F-modified Cu(111) (9.1 F nm⁻² added to the bare surface), recoil ejection of CuF from the surface, kick along the outward normal to the group CuF as a whole with ligands that it shared with its neighbours, which has 9 Cu-Cu, 1 Cu-F and 2 F-Cu bonds to the surface and whose Cu lies 1.33 Å below the highest atom, 0.66 nm² cell at 0 K
functional: DFT-r2SCAN
remark: this method missed its lab check on differences between elements' cohesive energies
frozen-atom removal energy (to take neutral CuF far away with every atom frozen): 4.90 eV

a-InGaZnO4 obtained at a quenching rate of 270 K ps⁻¹, 11 O atoms (those within 4 Å of the defect) at an O vacancy (charge 0; the missing O was bonded to 1 In, 1 Ga and 2 Zn; nearest metals In at 1.6 Å, Zn at 1.8 Å, Ga at 2.3 Å, Zn at 2.8 Å and Ga at 3.4 Å)
functional: DFT-r2SCAN
remark: not checked against measurements; a learned potential made the glass
mean initial-state O 1s binding-energy shift (relative to the same atoms without the defect): 0.01 eV

transition state of the gas-phase ligand exchange TiBr4 + SiH3N(CH3)2 → Ti(N(CH3)2)Br3 + SiH3Br, on the singlet potential energy surface
functional: ωB97X-D3(BJ)
Si-Br distance (forming bond): 2.41 Å
Si-Br Mayer bond order (forming bond): 0.71

GeH4 on mono-F-terminated Si(100)-(2×1), both dimer atoms carrying one F each, undissociated, 0.85 molecules/nm²
functional: r2SCAN+rVV10
net Bader charge on the adsorbate: 0.04 e
vacuum level shift on adsorption: -0.12 eV

gas-phase dissociative ionization e⁻ + GaBr3(py) → GaBr2(py) + Br⁺ + 2 e⁻, py: pyridine
functional: ωB97M-V//ωB97X-D3(BJ)
remark: not checked against measurements
thermochemical threshold energy at 0 K: 15.48 eV

lone Ni atom on free-standing graphene with a 4-vacancy cluster comprising one C site and its three adjacent sites, relaxed adsorption geometry
functional: r2SCAN+rVV10
remark: the spin state depends on the k-mesh
Hirshfeld moment of Ni: 0.00 μB
net spin moment: 0 μB

a single Al adatom at an A step (with a square microfacet) of Ru(0001)
functional: transition-state theory on RPBE with PBEsol's prefactor
remark: the same calculation in r2SCAN+rVV10 missed its lab check on barriers
rate per path of hopping on the terrace (25 °C): 3.1e+09 s⁻¹
rate per path of hopping on the terrace (100 °C): 1.3e+10 s⁻¹
rate per path of hopping on the terrace (250 °C): 6.6e+10 s⁻¹
rate per path of hopping on the terrace (400 °C): 1.6e+11 s⁻¹

Ag_5 cluster on the clean InP(110) surface, minimum-energy configuration found, non-reacted with the surface
functional: rev-vdW-DF2
remark: the same calculation in r2SCAN+rVV10 missed its lab check; may include a change of the surface itself; rests on an intact structure that is metastable against reacting with the surface; the flat form isn't level
binding energy per atom against isolated adatoms (positive if bound): 0.45 eV
energy per atom relative to the bulk metal: 0.61 eV
binding energy per atom against free atoms (positive if bound): 2.15 eV
energy to split into adsorbed clusters of 3 and 2 atoms: 0.11 eV

the reaction SiH2I2* → SiH2I* + I* on Si-terminated tetragonal WSi2(112)
functional: rev-vdW-DF2
remark: not checked against measurements
reaction energy (each species adsorbed separately): -1.40 eV

HZO (HfZrO4) [Pc], N_{O}, polar orthorhombic phase, Hf and Zr in alternate (001) planes, charge -1, at a 4-fold site of O, C1 symmetry, atom: the defect's N, with 2 Hf, 2 Zr and 3 O as neighbours
functional: DFT-r2SCAN
on-site force constant (stiffest axis, with all other atoms held): 23.9 eV/Å²
on-site force constant (middle axis, with all other atoms held): 18.3 eV/Å²
on-site force constant (softest axis, with all other atoms held): 15.1 eV/Å²

GaAs (F-43m) with S on 3.12% of the As sites (6.9×10²⁰ cm⁻³), periodic array of neutral dopants, at the undoped r2SCAN lattice, no spin-orbit coupling
functional: HSE06 on r2SCAN geometries
remark: this method missed its lab check
calculated change in the band gap (undoped host with as many electrons in jellium): -0.016 eV

α-quartz SiO2(0001) with 9.7 geminal OH groups per nm², etch step (*O)SiF3 + HF(g) → *OH + SiF4(g) (HF breaking the last Si-O back bond; once the site has reacted with 1 HF), 1.44 nm² surface cell
functional: transition-state theory on ωB97M-V//r2SCAN+rVV10
remark: r2SCAN+rVV10 missed its lab check on barriers; a higher saddle may lie on the way
log10 of the rate of crossing the barrier in s⁻¹ (from the gas at 1 Torr, per free site, 25 °C): -16.1
log10 of the rate of crossing the barrier in s⁻¹ (from the gas at 1 Torr, per free site, 250 °C): -8.6
log10 of the rate of crossing the barrier in s⁻¹ (from the gas at 1 Torr, per free site, 600 °C): -4.5
log10 of the rate constant of crossing the barrier in s⁻¹ (from the adsorbed state, 25 °C): -12.9
log10 of the rate constant of crossing the barrier in s⁻¹ (from the adsorbed state, 250 °C): -2.4
log10 of the rate constant of crossing the barrier in s⁻¹ (from the adsorbed state, 600 °C): 3.2

m-zirconia, Sr_{Zr}
functional: DD-RSH-CAM
transition level above valence band (0/-2): 1.98 eV
transition level below conduction band (0/-2): 4.31 eV

Pca21-phase ZrO2 doped with 3.12% Ga and 3.12% Sc (cation-site basis) and containing 1.56% compensating O vacancies (O-site basis), unstressed, disorder represented by a single Zr30GaScO63 quasirandom cell
functional: r2SCAN+rVV10
mean static permittivity (at fixed strain): 25.7
static permittivity along the long axis a (at fixed strain): 21.5
static permittivity along b (at fixed strain): 26.3
static permittivity along the polar axis c (at fixed strain): 29.4

Te-doped InAs (F-43m, 6.6×10²⁰ cm⁻³, 3.7% of As sites substituted), dopants: neutral and periodic, lattice: undoped r2SCAN+rVV10, site symmetry: -43m
functional: DFT-r2SCAN
remark: not checked against measurements
mean nearest-neighbor distance of Te: 2.868 Å
displacement of Te from the lattice site: 0.00 Å
mean nearest-neighbor distance of the replaced atom in the undoped host: 2.634 Å

aqueous conversion of [Cu(SO4)(OH)(H2O)4]⁻ (octahedral, doublet, ligand bound by 1 sulfuryl O) to [Cu(SO4)(OH)(H2O)3]⁻ (square pyramidal, doublet, ligand bound by 1 sulfuryl O), balanced by liquid water; ligand, in any protonation state: sulfate
functional: ωB97M-V/SMD//B3LYP-D4 with 12 explicit outer waters and a learned potential's vibrations
remark: not checked against measurements; unsure by about 10 kJ/mol
standard Gibbs energy change at 25 °C: 6.0 kJ/mol